crystal  case  functional  nuclear quadrupole coupling constant (NQCC) of gallium-69 [MHz]  net spin within the atom's Voronoi cell [electrons]
hexagonal GaN  Fe-for-Ga substitution adjacent to a S-for-N substitution (FeGa–SN), charge 0, spin 2, about Cs symmetry, nucleus: Ga with 4 N at 1.91 to 1.97 Å, 3.15 Å from the atom with the most spin, mean of 2 alike  PBEsol on HSE06 geometries  -8.80  0.012
beta-Ga2O3  Hg-for-Ga substitution (HgGa), charge +1, spin 1, on the Ga site with 6 O at a mean 2.00 Å, about Cs symmetry, nucleus: Ga with 6 O at 1.92 to 2.08 Å, 3.14 Å from the atom with the most spin, mean of 2 alike  r2SCAN on HSE06 geometries  5.16  -0.003